Calculated properties

crystal	symmetry	case	method	remark	result
LuF3	P-3m1	(10-10) surface, 9.9 Å film	DFT-PBEsol	doubtful	calculated direct gap Eg,dir 6.900 eV
SnGe2Se3	P3m1	-	DFT-HSE06	doubtful: the gap is so narrow that the bands may be crossed or inverted	calculated direct gap Eg,dir 0.052 eV
La-Pd-Zn compound LaPd2Zn	P63/mmc	neutral La vacancy, 32-atom cell, from the pure elements	DFT-PBE	doubtful: it includes the strain energy of another functional's geometry	formation energy E_f 3.23 eV
Fe2P-type Pt2Ge	P-62m	-	DFT-PBE	-	calculated band gap 0.00 eV